Crystal & Space group & System & Method & Density of states within about 0.2 eV of the Fermi level [states/eV per atom] \\
\hline
C54 TiSi2 & Fddd & (010) surface, 10.2 Å film & PBE & 0.569 \\